First-principles data

With SevenNet-l3i5 (machine-learned potential), we obtain for V3ReW2P6 (P-31m) a heat of formation of -0.55 eV per atom.

Calculations on CsSrF3 (R-3c) with r²SCAN yield a heat of formation of -3.68 eV per atom.

Calculations on Sc3PTe2 (No. 139) with PBEsol yield a heat of formation of -1.33 eV per atom.

Calculations on Zr2AuCd (P4mm) with SevenNet-0 (machine-learned potential) yield a heat of formation of -0.30 eV per atom.

Calculations on K3Ta2PO9 (No. 164) with PBEsol yield a heat of formation of -2.41 eV per atom.

With MACE-MPA-0+D3(BJ) (machine-learned potential), we obtain for ZnIn2GeN4 (No. 121) a heat of formation of -0.15 eV per atom.

Calculations on V6PtNi (Pm-3) with PET-OMat-S (machine-learned potential) yield a heat of formation of -0.29 eV per atom.

Calculations on Pb4Te4SeS (No. 10) with r2SCAN+rVV10 yield a heat of formation of -0.29 eV per atom.

Calculations on HfNb2N (hafnium niobium nitride) (No. 129) with HSE06 yield a heat of formation of -0.85 eV per atom.

Calculations on Y2ZnPt3 intermetallic (No. 166) with PET-OMat-S (machine-learned potential) yield a heat of formation of -1.03 eV per atom.

Calculations on Ba4Sr2Te3S3 (Cm) with PBEsol+D3(BJ) (remark: doubtful: it includes the strain energy of another functional's geometry) yield a heat of formation of -1.96 eV per atom.

Calculations on Ba2SrMgS4 (barium strontium magnesium sulfide) (No. 10) with r2SCAN+SOC yield a heat of formation of -2.14 eV per atom.

Calculations on Cd3TeS2 (No. 5) with r²SCAN yield a heat of formation of -0.61 eV per atom.

Calculations on Au2AgAl intermetallic (No. 71) with PBEsol yield a heat of formation of -0.23 eV per atom.

With MS1, we obtain for Hf2CSb (No. 194) a heat of formation of -0.79 eV per atom.

With HSE06, we obtain for GaAl3AsSb3 (No. 156) a heat of formation of -0.30 eV per atom.